cubic HfRhPdSn [No. 216], (110) surface plane, 6.9 Å thick / HSE03 / N(E) within ~0.2 eV of E_F: 0.469 states/eV per atom